At the rVV10 level, neutral V_{Zr} in Pd₃Te₁₀Zr₂ (space group #2) (30-atom cell) shows an average displacement of first-nearest-neighbor atoms away from the defect site of -0.146 Å and a displacement d_max of the most displaced host atom of 0.761 Å.

At the GGA-PBEsol level, a neutral Li vacancy (next to 3 Li and 3 N) in Li6NCl3 (space group P-3m1) (40-atom cell) shows an average displacement of first-nearest-neighbor atoms away from the defect site of -0.216 Å and a displacement d_max of the most displaced host atom of 0.550 Å.

At the r²SCAN level, neutral Vac_{O} (next to 1 Co and 1 V) in CoK₂O₇V₂ (space group #113) (24-atom cell) shows an average displacement of first-nearest-neighbor atoms away from the defect site of -0.191 Å and a displacement d_max of the most displaced host atom of 1.481 Å.

At the r²SCAN level, neutral V_{Al} (site 2 of 3) in Al₅Co₆Ti (space group #65) (36-atom cell) shows an average displacement of first-nearest-neighbor atoms away from the defect site of -0.002 Å and a displacement d_max of the most displaced host atom of 0.074 Å.

At the r²SCAN level, neutral V_{Ge} (site 3 of 9) in Ge₉Sn₇ (space group #156) (48-atom cell) shows an average displacement of first-nearest-neighbor atoms away from the defect site of -0.447 Å and a displacement d_max of the most displaced host atom of 0.604 Å.

According to r²SCAN, a neutral Y vacancy in YFeC (space group P42/mmc) (24-atom cell) has an average displacement of first-nearest-neighbor atoms away from the defect site of 0.050 Å and a displacement d_max of the most displaced host atom of 0.379 Å.

At the r²SCAN level, a neutral Si vacancy in CaCu2SiS4 (space group I-42m) (32-atom cell) shows an average displacement of first-nearest-neighbor atoms away from the defect site of 0.171 Å and a displacement d_max of the most displaced host atom of 0.835 Å.

At the r²SCAN level, neutral V_{S} (site 2 of 2) in La₆P₂S₃Si (space group #12) (36-atom cell) shows an average displacement of first-nearest-neighbor atoms away from the defect site of 0.046 Å and a displacement d_max of the most displaced host atom of 0.057 Å.

According to GGA-PBEsol, neutral V_{Fe} in CoFe₂NSn (space group #123) (30-atom cell) has an average displacement of first-nearest-neighbor atoms away from the defect site of 0.025 Å and a displacement d_max of the most displaced host atom of 0.122 Å.

At the r²SCAN level, neutral Zr_{Al} in Al₃TiZr₂ (space group #194) (36-atom cell) shows an average displacement of first-nearest-neighbor atoms away from the defect site of 0.024 Å and a displacement d_max of the most displaced host atom of 0.064 Å.

At the GGA-PBEsol level, neutral Sn_{Au} in AuSb₃Sn₄ (space group #31) (32-atom cell) shows an average displacement of first-nearest-neighbor atoms away from the defect site of 0.242 Å and a displacement d_max of the most displaced host atom of 1.909 Å.

According to GGA-PBEsol, neutral V_{Te} (next to 1 Ge, 1 Sb and 2 Sc) in GeSbScTe₄ (space group #1) (28-atom cell) has an average displacement of first-nearest-neighbor atoms away from the defect site of -0.117 Å and a displacement d_max of the most displaced host atom of 0.960 Å.